First-principles data

When Y₃Te₄ [Pm-3m, #221] is calculated with anisotropic Eliashberg theory in PBEsol, the superconducting critical temperature Tc (anisotropic Migdal–Eliashberg) is 0.0 K.
When Ac₂MgTl [Fm-3m, #225] is calculated with anisotropic Eliashberg theory in PBEsol, the superconducting critical temperature Tc (anisotropic Migdal–Eliashberg) is 0.6 K.
We ran anisotropic Eliashberg theory in PBEsol on Sc₃Mg₅ [Im-3m, #229] and found that its superconducting critical temperature Tc (anisotropic Migdal–Eliashberg) is 0.0 K.
When PtMoS [P4/nmm, #129] is calculated with anisotropic Eliashberg theory in PBEsol, the superconducting critical temperature Tc (anisotropic Migdal–Eliashberg) is 0.2 K.
We ran anisotropic Eliashberg theory in PBEsol on Ru₂Pd₂Be₃ [I4/mmm, #139] and found that its superconducting critical temperature Tc (anisotropic Migdal–Eliashberg) is 2.4 K.
We ran anisotropic Eliashberg theory in PBEsol on YMgPb [I4/mmm, #139] and found that its superconducting critical temperature Tc (anisotropic Migdal–Eliashberg) is 0.0 K.
We ran anisotropic Eliashberg theory in PBEsol on YSn2 [Cmmm] and found that its superconducting critical temperature Tc (anisotropic Migdal–Eliashberg) is 0.3 K.
When Nb₂GeH₂ [I4/mmm, #139] is calculated with anisotropic Eliashberg theory in PBEsol, the superconducting critical temperature Tc (anisotropic Migdal–Eliashberg) is 4.9 K.
We ran anisotropic Eliashberg theory in PBEsol on LiCuAs [P4/nmm] and found that its superconducting critical temperature Tc (anisotropic Migdal–Eliashberg) is 0.0 K.
When Nb₂BN [Cmcm, #63] is calculated with anisotropic Eliashberg theory in PBEsol, the superconducting critical temperature Tc (anisotropic Migdal–Eliashberg) is 8.4 K.
We ran anisotropic Eliashberg theory in PBEsol on PdAg₂Au [P4/mmm, #123] and found that its superconducting critical temperature Tc (anisotropic Migdal–Eliashberg) is 0.0 K.
We ran anisotropic Eliashberg theory in PBEsol on BaPdHg [P-6m2, #187] and found that its superconducting critical temperature Tc (anisotropic Migdal–Eliashberg) is 0.0 K.
When LiCePd₆ [Fm-3m, #225] is calculated with anisotropic Eliashberg theory in PBEsol, the superconducting critical temperature Tc (anisotropic Migdal–Eliashberg) is 0.0 K.
We ran anisotropic Eliashberg theory in PBEsol on Sc2CuAl3 [R-3m] and found that its superconducting critical temperature Tc (anisotropic Migdal–Eliashberg) is 0.0 K.
When cubic perovskite BaNbO₃ [Pm-3m, #221] is calculated with anisotropic Eliashberg theory in PBEsol, the superconducting critical temperature Tc (anisotropic Migdal–Eliashberg) is 0.0 K.
We ran anisotropic Eliashberg theory in PBEsol on TiNbC2 [R-3m] and found that its superconducting critical temperature Tc (anisotropic Migdal–Eliashberg) is 3.3 K.